1. ScGaSe2O6F2 (Pm): r2SCAN ⟨d⟩ from the Ga site to its 7 NNs 2.080 angstrom